Simulation summary

Task: estimate the r²SCAN result for the (100) surface of AgAl3 (Pmmn) (7.3 Å film) (remark: doubtful).
Answer: electronic DOS in a window of about ±0.2 eV centered on the Fermi energy 0.238 states/eV per atom

Q: What does r2SCAN+SOC give for a (10-10) slab of Pd2Sn (P-62m) (6.4 Å film)?
A: The electronic DOS in a window of about ±0.2 eV centered on the Fermi energy is 0.275 states/eV per atom.

Task: estimate the HSE06 result for the (10-10) surface of Rh2Pt7 (P-31m) (8.2 Å film).
Answer: electronic DOS in a window of about ±0.2 eV centered on the Fermi energy 1.094 states/eV per atom

Task: estimate the PBEsol result for the (110) surface of Sc5Ru4Au (P4/mmm) (6.8 Å film).
Answer: electronic DOS in a window of about ±0.2 eV centered on the Fermi energy 1.022 states/eV per atom

Q: What does PBEsol give for a (001) slab of CoSn4 (I4_1/acd) (17.3 Å film) (remark: doubtful)?
A: The electronic DOS in a window of about ±0.2 eV centered on the Fermi energy is 0.457 states/eV per atom.

Task: estimate the HSE06 result for Au3Ca2Y (Cmmm).
Answer: electronic DOS in a window of about ±0.2 eV centered on the Fermi energy 0.538 states/eV per atom

Q: What does r²SCAN give for silver indium selenide (R3m)?
A: The electronic DOS in a window of about ±0.2 eV centered on the Fermi energy is 0.156 states/eV per atom and the average band velocity magnitude at E_F is 2.849 10⁵ m/s.

Task: estimate the HISS result for a (010) slab of Al8CuRh2 (C2/m) (20.4 Å film).
Answer: electronic DOS in a window of about ±0.2 eV centered on the Fermi energy 0.266 states/eV per atom